Calculated properties

With r²SCAN, we obtain for the (10-10) surface of Ba3Fe2PtO9 [P63mc] (terminated by a half layer of Ba2Fe2, with O beneath) a perpendicular relaxation of the outermost barium atoms away from the slab's central plane of -0.13 Å and a perpendicular relaxation of the outermost iron atoms away from the slab's central plane of -0.43 Å. With r²SCAN, we obtain for the (001) surface of Ho2Au2Sn [P42/mnm] (terminated by a half layer of Sn, with Au beneath) a perpendicular relaxation of the outermost tin atoms away from the slab's central plane of -0.48 Å. Calculations on the (101) surface of InSbS3 [Pnma] (ending in Sb over S and S) with r2SCAN+rVV10 yield a perpendicular relaxation of the outermost antimony atoms away from the slab's central plane of -0.20 Å. Calculations on the (001) surface of YRh2Ge2 [I4/mmm] (terminated by a half layer of Y, with Ge beneath) with r²SCAN yield a perpendicular relaxation of the outermost yttrium atoms away from the slab's central plane of -0.54 Å. With r2SCAN+rVV10, we obtain for the (20-1) surface of RbSb2 [C2/m] (Rb-terminated, with Sb beneath) a perpendicular relaxation of the outermost rubidium atoms away from the slab's central plane of -0.37 Å. With r²SCAN, we obtain for the (115) surface of SrCa19 [P4/mmm] (SrCa19-terminated, with SrCa19 beneath) a perpendicular relaxation of the outermost calcium atoms away from the slab's central plane of -0.08 Å and a perpendicular relaxation of the outermost strontium atoms away from the slab's central plane of 0.15 Å. With r2SCAN+rVV10, we obtain for the (011) surface of OsBr4 [Pbca] (terminated by Br (out of OsBr3), with Br (out of OsBr3), OsBr2 (out of OsBr3), Br, OsBr2 (out of OsBr3) and Br beneath) a perpendicular relaxation of the outermost bromine atoms away from the slab's central plane of 0.03 Å. Calculations on the (0001) surface of Ba5Ta4O15 [P-3m1] (ending in Ba over 3 O) with r²SCAN yield a perpendicular relaxation of the outermost barium atoms away from the slab's central plane of -0.24 Å. Calculations on the (100) surface of Heusler ScAg2In (terminated by a half layer of Ag, with ScIn beneath) with r²SCAN yield a perpendicular relaxation of the outermost silver atoms away from the slab's central plane of -0.18 Å. Calculations on the (001) surface of RhCuGa2 [Cmme] (terminated by a half layer of Cu, with Ga beneath) with r²SCAN yield a perpendicular relaxation of the outermost copper atoms away from the slab's central plane of -0.22 Å. With r2SCAN+rVV10, we obtain for the (100) surface of C22H34Co2N2O20 [P-1] (ending in O (out of CO) over half a plane of H, O, CO, half a plane of H, H, C (out of CO) and C) a perpendicular relaxation of the outermost oxygen atoms away from the slab's central plane of -0.81 Å. With r²SCAN, we obtain for the (100) surface of UAs2 [P4/nmm] (UAs2-terminated, with UAs2 beneath) a perpendicular relaxation of the outermost uranium atoms away from the slab's central plane of -0.19 Å. Calculations on the (11-1) surface of clinopyroxene NaMnGe2O6 (NaO-terminated, with Ge beneath) with r2SCAN+U yield a perpendicular relaxation of the outermost sodium atoms away from the slab's central plane of 0.25 Å and a perpendicular relaxation of the outermost oxygen atoms away from the slab's central plane of -0.19 Å. Calculations on the (13-3) surface of β-Li2TiO3 (Li2TiO3-terminated, with Li2TiO3 beneath) with r²SCAN yield a perpendicular relaxation of the outermost titanium atoms away from the slab's central plane of -0.13 Å. With r²SCAN, we obtain for the (10-1) surface of CsTbP4O12 [P21] (terminated by a half layer of O, with 2 O, a half layer of O and TbP beneath) a perpendicular relaxation of the outermost oxygen atoms away from the slab's central plane of 0.38 Å. With r²SCAN, we obtain for the (110) surface of BiNiSe [P213] (ending in half a plane of Se over Ni) a perpendicular relaxation of the outermost selenium atoms away from the slab's central plane of -0.18 Å. With r²SCAN, we obtain for the (100) surface of ThRh4B4 [P42/nmc] (ending in half a plane of Rh over B) a perpendicular relaxation of the outermost rhodium atoms away from the slab's central plane of -0.14 Å. Calculations on the (110) surface of SnGeS3 [P21/c] (Sn-terminated, with S beneath) with r2SCAN+rVV10 yield a perpendicular relaxation of the outermost tin atoms away from the slab's central plane of -0.43 Å. With r²SCAN, we obtain for the (111) surface of YSc5N6 [C2/m] (ending in Sc2N2 over YScN2) a perpendicular relaxation of the outermost nitrogen atoms away from the slab's central plane of -0.11 Å and a perpendicular relaxation of the outermost scandium atoms away from the slab's central plane of -0.17 Å. Calculations on the (001) surface of Ti6C3N2 [C2/m] (terminated by a half layer of N, with 3 Ti beneath) with r²SCAN yield a perpendicular relaxation of the outermost nitrogen atoms away from the slab's central plane of -0.22 Å. With r²SCAN, we obtain for the (110) surface of spinel NiCo2S4 (terminated by a half layer of S, with a half layer of Co, a half layer of S and NiCoS2 beneath) a perpendicular relaxation of the outermost sulfur atoms away from the slab's central plane of -0.10 Å. Calculations on the (010) surface of vendidaite (Al2(SO4)(OH)3Cl·6H2O) (terminated by 2 H, with 2 O beneath) with r2SCAN+rVV10 yield a perpendicular relaxation of the outermost hydrogen atoms away from the slab's central plane of -0.04 Å. Calculations on the (001) surface of CsTiF4 [P4/nmm] (ending in half a plane of Cs over Cs) with r2SCAN+U yield a perpendicular relaxation of the outermost cesium atoms away from the slab's central plane of -0.58 Å. With r²SCAN, we obtain for the (100) surface of NiPd5 [P4/mmm] (terminated by a half layer of NiPd2, with 3 Pd beneath) a perpendicular relaxation of the outermost nickel atoms away from the slab's central plane of -0.20 Å and a perpendicular relaxation of the outermost palladium atoms away from the slab's central plane of -0.08 Å. Calculations on the (10-1) surface of Sb4Se3S3 [P21/m] (Se-terminated, with Se beneath) with r2SCAN+rVV10 yield a perpendicular relaxation of the outermost selenium atoms away from the slab's central plane of -0.15 Å. Calculations on the (102) surface of SrPtIn6 [P4/mmm] (In-terminated, with In and In beneath) with r²SCAN yield a perpendicular relaxation of the outermost indium atoms away from the slab's central plane of -0.33 Å. Calculations on the (103) surface of TaNb2Mn3 [P4/mmm] (TaNb2Mn3-terminated, with TaNb2Mn3 beneath) with r²SCAN yield a perpendicular relaxation of the outermost manganese atoms away from the slab's central plane of -0.18 Å, a perpendicular relaxation of the outermost niobium atoms away from the slab's central plane of 0.02 Å and a perpendicular relaxation of the outermost tantalum atoms away from the slab's central plane of -0.02 Å. Calculations on the (001) surface of LiYSiO4 [P21/c] (terminated by a half layer of O, with O beneath) with r²SCAN yield a perpendicular relaxation of the outermost oxygen atoms away from the slab's central plane of -0.19 Å. With r²SCAN, we obtain for the (110) surface of FeAl [P4/mmm] (FeAl-terminated, with FeAl beneath) a perpendicular relaxation of the outermost iron atoms away from the slab's central plane of -0.09 Å and a perpendicular relaxation of the outermost aluminum atoms away from the slab's central plane of 0.19 Å. Calculations on the (110) surface of α-cristobalite GaPO4 (GaO-terminated, with O beneath) with r²SCAN yield a perpendicular relaxation of the outermost gallium atoms away from the slab's central plane of -1.36 Å and a perpendicular relaxation of the outermost oxygen atoms away from the slab's central plane of -1.17 Å. With r2SCAN+rVV10, we obtain for the (001) surface of AuSnAs [C2] (ending in Sn over Au) a perpendicular relaxation of the outermost tin atoms away from the slab's central plane of -0.32 Å. With r2SCAN+U, we obtain for the (010) surface of NiP4O11 [P21/c] (O-terminated, with O and O beneath) a perpendicular relaxation of the outermost oxygen atoms away from the slab's central plane of 0.00 Å.